DFT results

With r²SCAN+U, we obtain for alpha-Sr2VO4 in I4/mmm an elastic constant (C11) of 235 GPa, an elastic constant (C12) of 61.4 GPa, an elastic constant (C13) of 79.7 GPa, an elastic constant (C33) of 251 GPa, an elastic constant (C44) of 61.0 GPa and an elastic constant (C66) of 81.9 GPa.
With r²SCAN, we obtain for orthorhombic Mg₆Au₅Zn in Immm a volume of 17.5 Å³/atom.
With r²SCAN, we obtain for Ta2Ni3Pd4 in C2/m a nearest neighbours (Ta–Ni) of 2.59 Å, a nearest neighbours (Ni–Pd) of 2.61 Å and a nearest neighbours (Pd–Pd) of 2.67 Å.
With r²SCAN+U, we obtain for monoclinic BaMnNpO₅ in C2/c a field gradient Vzz (Ba) of 19.6 ×10²¹ V/m², a field gradient's asymmetry (Ba) of 0.18, a quadrupole coupling size (Ba) of 112 MHz, a highest NQR line (Ba) of 56.1 MHz, a field gradient Vzz (Mn) of 2.45 ×10²¹ V/m² and a field gradient's asymmetry (Mn) of 0.23.
Calculations on hexagonal Cs₂CuH₃ in P6₃/mmc with r²SCAN+rVV10 yield an electrons per atom (filled shells, Cs 5p) of 6.0, a band centre from the valence band top (filled shells, Cs 5p) of -9.20 eV, an electrons per atom (filled shells, Cu 3d) of 9.8, a band centre from the valence band top (filled shells, Cu 3d) of -1.42 eV, an electrons per atom (filled shells, H 1s) of 1.5 and a band centre from the valence band top (filled shells, H 1s) of -2.74 eV.
With r²SCAN+U, we obtain for gamma-CoV2O6 in P-1 an electron density of states mass of 4.2 m_e, an effective density of conduction states at 300 K of 2.2e+20 per cm³, a distance to the next conduction band of its spin of 0.01 eV, a distance to the conduction bottom of the other spin of 0.08 eV, a hole mass of 5.4 m_e and a hole density of states mass of 4.4 m_e.
With r²SCAN, we obtain for TaNb3W2Mo6 in Immm an energy of formation of -0.08 eV/atom.
With r²SCAN, we obtain for cubic ScRuPtGa in F4̄3m a shear modulus of 89.8 GPa, a Young's modulus of 232 GPa, a Poisson ratio of 0.29, a density of 11.3 g/cm³, a hydrostatic bulk modulus of 188 GPa and a universal anisotropy index of 0.04.
Calculations on tetragonal Zr₂ZnSb₃ in P4̄m2 with r²SCAN (remark: metallic, and in good metals electrons carry most of the heat) yield a bulk over shear modulus of 1.75, a longitudinal sound speed of 4.69 km/s, a transverse sound speed of 2.67 km/s, a mean sound speed of 2.97 km/s, a Debye temperature of 313 K and a minimum lattice thermal conductivity of 0.70 W/(m K).
With r²SCAN, we obtain for cubic Ba₂CaRuO₆ in Fm3̄m a field gradient Vzz (Ba) of 0.00 ×10²¹ V/m², a field gradient Vzz (Ca) of 0.00 ×10²¹ V/m², a field gradient Vzz (Ru) of 0.00 ×10²¹ V/m², a field gradient Vzz (O) of 3.69 ×10²¹ V/m², a field gradient's asymmetry (O) of 0.00 and a quadrupole coupling size (O) of 2.28 MHz.
With r²SCAN, we obtain for Mn2As3 in C2/m a net moment of 1.24 μB/atom.
With r²SCAN, we obtain for monoclinic Rb₂AgF₆ in C2/m a mean electron mass of 6.70 m_e.
With r²SCAN, we obtain for orthorhombic TiNbMo in Fmm2 an interband ε2 (3 eV) of 17 and an interband ε2 (5 eV) of 15.
With r²SCAN+rVV10, we obtain for rhombohedral Na₃LiNp₃Se₈ in R3̄m a nearest neighbours (Np–Se) of 2.80 Å, a nearest neighbours (Li–Se) of 2.87 Å and a nearest neighbours (Na–Se) of 2.94 Å.
Calculations on antimony-121 Mössbauer spectra of orthorhombic La₃SbTe₂ in Immm with r²SCAN+rVV10 yield an isomer shift against InSb (Sb) of 1.21 mm/s, a quadrupole coupling (Sb) of -1.17 mm/s, a field gradient Vzz (Sb) of 2.67 ×10²¹ V/m² and a field gradient's asymmetry (Sb) of 0.55.
Calculations on trigonal AcPdPtO₆ in P3̄1c with r²SCAN yield a mean Bader charge (Pd) of 1.55 e, a mean Bader charge (Pt) of 1.80 e, a mean Bader charge (Ac) of 2.42 e and a mean Bader charge (O) of -0.96 e.
With r²SCAN+rVV10 shifted to the HSE06 gap, we obtain for rhombohedral Rb₂HoGaI₆ in R3̄ a refractive index at long wavelengths of 2.05, an electronic permittivity of 4.19, a refractive index at 589 nm of 2.16, a birefringence at long wavelengths of 0.041, a birefringence at 589 nm of 0.047 and a Abbe number of 12.
Calculations on orthorhombic MgCuP in Pnma with r²SCAN yield an electrons per atom (filled shells, Cu 3d) of 9.8, a band centre from the valence band top (filled shells, Cu 3d) of -3.73 eV, an electrons per atom (filled shells, P 3p) of 4.8 and a band centre from the valence band top (filled shells, P 3p) of -4.16 eV.
With r²SCAN+rVV10, we obtain for tetragonal CsRbSnCl₄ in I4mm a mean Bader charge (Cs) of 0.88 e, a mean Bader charge (Rb) of 0.89 e, a mean Bader charge (Sn) of 1.32 e and a mean Bader charge (Cl) of -0.77 e.
Calculations on tetragonal MgInVO₄ in P4₁22 with r²SCAN with spin–orbit coupling yield an orbital moments (spins along c, V) of -0.013 μB and an orbital moments (spins along a, V) of -0.037 μB.
Calculations on Ta4MnFe3 in P4/mmm with r²SCAN yield a volume of 14.3 Å³/atom.
With r²SCAN, we obtain for cubic Ba₂SmRuO₆ in Fm3̄m a nearest neighbours (Ru–O) of 1.95 Å, a nearest neighbours (Sm–O) of 2.27 Å and a nearest neighbours (Ba–O) of 2.99 Å.
Calculations on tetragonal La₅SnSi₂ in I4/mcm with r²SCAN yield a shear modulus of 23.9 GPa, a Young's modulus of 61.7 GPa, a Poisson ratio of 0.29, a density of 5.93 g/cm³, a hydrostatic bulk modulus of 46.8 GPa and a universal anisotropy index of 0.40.
Calculations on orthorhombic Ti₄Ni₂As₃ in Amm2 with r²SCAN yield a mean Bader basin volume (Ti) of 10.9 Å³, a mean Bader basin volume (Ni) of 13.1 Å³ and a mean Bader basin volume (As) of 19.8 Å³.
With r²SCAN, we obtain for hexagonal Sc₅Zr in P6̄2m a plasma frequency of 2.12 eV, a rms Fermi velocity of 2.11 ×10⁵ m/s, a resistivity times mean free path of 24.8 ×10⁻¹⁶ Ω m², a lowest plasma frequency of 1.78 eV, a highest plasma frequency of 2.68 eV and a resistivity times mean free path along best axis of 15.2 ×10⁻¹⁶ Ω m².
With r²SCAN, we obtain for triclinic HfZrO₄ in P1̄ an elastic constant (C24) of -3.0 GPa, an elastic constant (C25) of 7.4 GPa, an elastic constant (C26) of 0.1 GPa, an elastic constant (C34) of -1.2 GPa, an elastic constant (C35) of -8.4 GPa and an elastic constant (C36) of -4.9 GPa.
Calculations on triclinic C₁₂H₂₄Ca₂N₆NiO₂₄ in P1̄ with r²SCAN+U+rVV10 yield an electrons per atom (filled shells, N 2p) of 2.8, a band centre from the valence band top (filled shells, N 2p) of -5.44 eV, an electrons per atom (filled shells, H 1s) of 0.4 and a band centre from the valence band top (filled shells, H 1s) of -7.02 eV.
Calculations on TlFe2PdCl8 in C2/m with HSE yield a theoretical band gap of 1.56 eV.
Calculations on orthorhombic Ga₃Al₂P₃S₃ in Pmm2 with r²SCAN yield a r2SCAN gap without the coupling of 2.20 eV.
Calculations on MgHf2Sn in P4/mmm with r²SCAN yield a nearest neighbours (Hf–Hf) of 3.06 Å and a nearest neighbours (Mg–Sn) of 3.06 Å.
With r²SCAN, we obtain for tetragonal Y₂AuIn₈ in P4/mmm a reflectance (450 nm) of 67 %, a reflectance (550 nm) of 68 %, a reflectance (633 nm) of 70 % and a reflectance (650 nm) of 70 %.
With r²SCAN, we obtain for Y3RuAl3Si2 in P-62m a field gradient Vzz (Y) of 2.84 ×10²¹ V/m², a field gradient's asymmetry (Y) of 0.49, a field gradient Vzz (Ru) of 0.96 ×10²¹ V/m², a field gradient's asymmetry (Ru) of 0.00, a quadrupole coupling size (Ru) of 10.6 MHz and a highest NQR line (Ru) of 3.19 MHz.